According to r2SCAN meta-GGA, hexagonal Zr3IrGa5 (P-62m, no. 189) has an average interband dielectric loss factor ε″ over the 800–2500 nm band of 21.
According to r2SCAN+rVV10, orthorhombic Ti2CBi (Pmmn, no. 59) has an average interband dielectric loss factor ε″ over the 800–2500 nm band of 27.
At the r2SCAN meta-GGA level, tetragonal Rh4Zn2GaGe (P4/mmm, no. 123) shows an average interband dielectric loss factor ε″ over the 800–2500 nm band of 18.
According to r2SCAN+rVV10, BaTaP (P4/nmm) has an average interband dielectric loss factor ε″ over the 800–2500 nm band of 17.